15R-SZn (-0.75% [0001] uniaxial strain) was studied in PBEsol, where its hole mass (harmonic mean over directions) equals 0.396 m_e, its energy relative to the unstrained cell equals 0.489 meV/atom and its uniaxial stress, positive in tension equals -0.944 GPa. In experiments on unstrained SZn (phase not stated), the hole mass is 0.57 m_e (weighted average).

Mg2HfZrN4 (P2/m) was studied in rev-vdW-DF2, where its hole mass (harmonic mean over directions) equals 0.496 m_e.

Within GLLB-SC, monoclinic Cl$_4$H$_2$Sn$_2$ (P2$_1$/c) (at 2 GPa) is found to have a hole mass (harmonic mean over directions) of 1.418 m_e.

Within r2SCAN, ordered In0.5Ga0.25Al0.25P (R3m, No. 160) ((0001) plane strained biaxially by +0.8%) is found to have a hole mass (harmonic mean over directions) of 0.245 m_e, an energy relative to the unstrained cell of 1.389 meV/atom and a mean in-plane stress, positive in tension of 1.272 GPa.

tetragonal Ca$_2$Se$_2$Te (I4/mmm) was studied in r2SCAN, where its hole mass (harmonic mean over directions) equals 0.503 m_e and its median energy of the optical transitions equals 4.007 eV.

Within LAK, rhombohedral Ge$_5$Si$_2$ (R3m) (at 4.5 GPa) is found to have a hole mass (harmonic mean over directions) of 0.151 m_e.

Within r2SCAN, In3ScO6 (R-3) (+1.8% shear strain between [11-20] and [0001]) (remark: doubtful) is found to have a hole mass (harmonic mean over directions) of 2.100 m_e.

triclinic C$_{18}$H$_{14}$O$_2$Se$_2$ (P$\bar{1}$) (with the lattice vectors of C$_{18}$H$_{14}$O$_2$S$_2$) was studied in LDA, where its hole mass (harmonic mean over directions) equals 1.692 m_e.